Computed values

At the r2SCAN molecular dynamics level, the N primary knock-on atom (PKA) in hexagonal AlN (space group P6$_3$mc, no. 186) (WZ, PKA coordinated by 4 Al, 192 atoms, 0 K, [0.11 0.08 -0.19 -1] recoil, 10° to a PKA→bonded neighbor vector, impact parameter b = 0.3 Å for Al 1.9 Å downrange, single run, E$_{PKA}$ = 51.4 eV) shows a number of surviving Al vacancies of 0.00, a number of surviving N vacancies of 1, a number of surviving interstitials, off-site atoms and antisites of 2, a number of same-species replacements of 0.00 and a distance between the initial and final positions of the primary knock-on atom (PKA) of 3.0 Å.
According to r2SCAN molecular dynamics, a recoiling O atom in Al2O3 (corundum structure, bonded to 4 Al, 190-atom cell at 0 K, kicked about 3° off [10-10], 39° from pointing at a bonded neighbour, on a line that passes 0.2 Å from the O atom 2.9 Å ahead, one trajectory after a recoil of 56.3 eV) has a number of surviving Al vacancies of 0.00, a number of surviving O vacancies of 1, a number of surviving interstitials, off-site atoms and antisites of 2, a number of same-species replacements of 0.00 and a distance between the initial and final positions of the primary knock-on atom (PKA) of 4.6 Å.